Calculated properties

When hexagonal Ti4RuAlN2(11-20) (P-6m2) (film thickness 5.9 Å) is calculated with HSE06, the electron work function is 3.37 eV. We ran r²SCAN on tetragonal ordered Ag2Te0.5S2.5 (I4/m) and found that its density of states N(E) averaged over approximately E_F ± 0.4 eV is 0.455 states/eV per atom. We ran TASK on BaCu2In (P63/mmc) and found that its calculated electronic band gap is 0.00 eV. When the neutral Vac_Mg defect (4-fold site) in monoclinic Mg3CdSn2O8 (C2/m) (28-atom supercell) is calculated with AM05 (remark: doubtful), the calculated largest gap near E_F is 1.882 eV. When the N_O defect (4-fold site) in monoclinic La2ScPdO6 (C2/m) (1-in-18 replacement) is calculated with HSE06 (remark: doubtful: the cells may differ in a second way, such as a distortion that only some of them made, so their differences needn't come from the stated change), the density of states N(E) averaged over approximately E_F ± 0.4 eV is 0.005 states/eV per atom. We ran vdW-DF2 on orthorhombic Zr4SnC2Sb (Amm2) and found that its density of states N(E) averaged over approximately E_F ± 0.4 eV is 0.462 states/eV per atom. When cubic HfZrMoIr (F-43m) is calculated with LDA, the density of states N(E) averaged over approximately E_F ± 0.4 eV is 0.713 states/eV per atom. When monoclinic RbTlIn2I2Cl2 (P2/m) is calculated with PBEsol0+SOC, the Hill shear modulus is 6.05 GPa, the Young's modulus (Voigt–Reuss–Hill average) is 16.23 GPa, the ω_max(Γ) of the simulation cell is 105.7 cm-1, the Voigt-Reuss-Hill Poisson ratio ν_VRH is 0.342, the v_L (polycrystal) is 2.360 km s⁻¹ and the transverse elastic wave velocity in the polycrystal is 1.156 km s⁻¹. When orthorhombic Ti2MoIr3Si3 (Amm2) is calculated with r²SCAN, the mean atomic volume is 14.4 Å3/atom. When tetragonal Hf2Ti2BiSb(1 0 0) (I4mm) (film thickness 7.9 Å) is calculated with vdW-DF3-opt1, the electron work function is 4.15 eV. We ran PBEsol on tetragonal ZrNi5Al4(1 1 0) (P4/mmm) (film thickness 8.2 Å) and found that its density of states N(E) averaged over approximately E_F ± 0.2 eV is 0.652 states/eV per atom. We ran HSE06 on orthorhombic MgPt2Ga (Fmmm) and found that its calculated electronic band gap is 0.00 eV. When the Sb_Bi defect in cubic Pd2AuBi (Fm-3m) (1-in-8 replacement) is calculated with PBEsol, the density of states N(E) averaged over approximately E_F ± 0.4 eV is 0.373 states/eV per atom. When a nanosheet of monoclinic CoSeBr (C2/m) (1 ML) is calculated with HISS, the calculated electronic band gap is 2.63 eV. We ran rVV10 on monoclinic Ta2CrSe6 (C2/m) and found that its density of states N(E) averaged over approximately E_F ± 0.2 eV is 0.359 states/eV per atom, its spin polarization ratio near the Fermi energy is -40.45 %, its Hill shear modulus is 17.77 GPa, its Young's modulus (Voigt–Reuss–Hill average) is 45.75 GPa, its maximum local spin moment is 2.536 μ_B and its Voigt-Reuss-Hill Poisson ratio ν_VRH is 0.288. We ran SOGGA on CaRu2SO5 (Cm) (remark: doubtful: it includes the strain energy of another functional's geometry) and found that its ΔH_f is -1.27 eV/atom.